Computed values

Within HSE06 hybrid DFT, Au4In7Sb (P-43m) (remark: doubtful) is found to have a density of states within about 0.4 eV of the Fermi energy of 0.264 states/eV per atom. Pb5Se7 (C2/m) (cell parameters taken from Sn5Se7) was studied in r2SCAN meta-GGA, where its density of states within about 0.4 eV of the Fermi energy equals 0.409 states/eV per atom. Within r2SCAN meta-GGA, Mn2CoNi9 (P-3m1) is found to have a density of states within about 0.4 eV of the Fermi energy of 0.702 states/eV per atom, a spin polarization ratio near the Fermi energy of -55.56 % and a maximum local spin moment of 3.647 μB. Ca5NbO6 (C2/m) was studied in AM05 (remark: doubtful: a missing or small moment may come from starting with too little spin, or none), where its density of states within about 0.4 eV of the Fermi energy equals 0.478 states/eV per atom. Ba3MgZn2Cu6 (C2/m) was studied in r2SCAN meta-GGA (remark: doubtful), where its density of states within about 0.4 eV of the Fermi energy equals 0.496 states/eV per atom. Within r²SCAN+SOC, ZrTi4MoN6 (P3m1) is found to have a density of states within about 0.4 eV of the Fermi energy of 0.451 states/eV per atom. Within vdW-DF2, Ba2SnGe (C2) is found to have a density of states within about 0.4 eV of the Fermi energy of 0.473 states/eV per atom. CuAlSeS (Cm) was studied in MS-B86bl, where its density of states within about 0.4 eV of the Fermi energy equals 0.108 states/eV per atom. Within r2SCAN meta-GGA, CaAgIn2 (Cmcm) is found to have a density of states within about 0.4 eV of the Fermi energy of 0.311 states/eV per atom and a highest phonon frequency at q = 0 for the cell used in the calculation of 173.0 cm-1. Within DFT (PBEsol), Hf3Co6AlIn2 (Immm) is found to have a density of states within about 0.4 eV of the Fermi energy of 0.575 states/eV per atom, a spin polarization ratio near the Fermi energy of 27.32 %, an arithmetic mean of the Voigt and Reuss shear moduli of 88.13 GPa, a Young's modulus (Voigt–Reuss–Hill average) of 226.9 GPa, a highest phonon frequency at q = 0 for the cell used in the calculation of 311.9 cm-1 and a maximum local spin moment of 0.603 μB. Within DFT-LDA, Ba3Rh6ZnCd2 (C2/m) is found to have a density of states within about 0.4 eV of the Fermi energy of 0.836 states/eV per atom. Within PBEsol+SOC, Co2NiAl (P4/mmm) is found to have a density of states within about 0.4 eV of the Fermi energy of 1.137 states/eV per atom, a maximum local spin moment of 1.370 μB and a largest orbital moment magnitude on any atom of 0.077 μB. Within BEEF-vdW, YGa2 (P6_3/mmc) (cell parameters taken from CaGa2) is found to have a density of states within about 0.4 eV of the Fermi energy of 0.495 states/eV per atom. Ta2Sb3As (P1) was studied in SOGGA, where its density of states within about 0.4 eV of the Fermi energy equals 0.197 states/eV per atom. NbWRu6Si4 (I4/mmm) was studied in DFT (PBEsol), where its density of states within about 0.4 eV of the Fermi energy equals 0.503 states/eV per atom, its arithmetic mean of the Voigt and Reuss shear moduli equals 123.4 GPa, its Young's modulus (Voigt–Reuss–Hill average) equals 323.4 GPa, its highest phonon frequency at q = 0 for the cell used in the calculation equals 418.2 cm-1, its excess enthalpy over a mechanical mixture of P4/mmm WRu3Si2 and P4/mmm NbRu3Si2 equals -1.525 meV atom⁻¹ and its Poisson's ratio (Voigt–Reuss–Hill average) equals 0.310. Fr2Li2ZnCuPo4 (C222) was studied in r²SCAN+rVV10, where its density of states within about 0.4 eV of the Fermi energy equals 0.462 states/eV per atom. Within DFT-LDA, Mg2Cu3PtZn6 (Imm2) is found to have a density of states within about 0.4 eV of the Fermi energy of 0.331 states/eV per atom. Within r2SCAN meta-GGA, Y2SbTe (C2/m) is found to have a density of states within about 0.4 eV of the Fermi energy of 0.392 states/eV per atom. Within MGGAC, GeAs2 (Pa-3) (cell parameters taken from SiAs2) is found to have a density of states within about 0.4 eV of the Fermi energy of 0.175 states/eV per atom. Within r²SCAN+rVV10, YSc3Al4Ge4 (Cm) is found to have a density of states within about 0.4 eV of the Fermi energy of 0.307 states/eV per atom. VReAs (P4/nmm) was studied in DFT (PBEsol), where its density of states within about 0.4 eV of the Fermi energy equals 0.771 states/eV per atom and its highest phonon frequency at q = 0 for the cell used in the calculation equals 346.5 cm-1. Within HSE06 hybrid DFT, TiMo2AlC2 (P6_3/mmc) is found to have a density of states within about 0.4 eV of the Fermi energy of 0.353 states/eV per atom. Within DFT-LDA, Sr2MnO3 (Immm) is found to have a density of states within about 0.4 eV of the Fermi energy of 0.185 states/eV per atom, a spin polarization ratio near the Fermi energy of -31.39 % and a maximum local spin moment of 3.119 μB. CaLa2InO (P4/mmm) was studied in SG4, where its density of states within about 0.4 eV of the Fermi energy equals 0.552 states/eV per atom. GdIr3Pt2 (Cmmm) was studied in HSE06 hybrid DFT, where its density of states within about 0.4 eV of the Fermi energy equals 0.548 states/eV per atom, its spin polarization ratio near the Fermi energy equals 2.56 % and its maximum local spin moment equals 7.070 μB. Within DFT-LDA, Sc3Bi2S (C2/m) is found to have a density of states within about 0.4 eV of the Fermi energy of 0.438 states/eV per atom. In7Sn2 (P-31m) was studied in DFT (PBEsol), where its density of states within about 0.4 eV of the Fermi energy equals 0.445 states/eV per atom. Within r2SCAN meta-GGA, LuCo2Ge2 (Fmmm) is found to have a density of states within about 0.4 eV of the Fermi energy of 0.550 states/eV per atom. SnTi2Se6 (R-3) was studied in rev-vdW-DF2, where its density of states within about 0.4 eV of the Fermi energy equals 0.419 states/eV per atom and its highest phonon frequency at q = 0 for the cell used in the calculation equals 274.8 cm-1. WRu3Al2 (P4/mmm) was studied in HSE12s, where its density of states within about 0.4 eV of the Fermi energy equals 0.319 states/eV per atom. Cr3WCu4Al4 (I4mm) was studied in r2SCAN meta-GGA, where its density of states within about 0.4 eV of the Fermi energy equals 0.408 states/eV per atom, its highest phonon frequency at q = 0 for the cell used in the calculation equals 353.3 cm-1 and its excess enthalpy over a mechanical mixture of P4/nmm CrCuAl and P4/nmm WCuAl equals 10.22 meV atom⁻¹. Ru5Ge (P2/m) was studied in AM05, where its density of states within about 0.4 eV of the Fermi energy equals 1.065 states/eV per atom.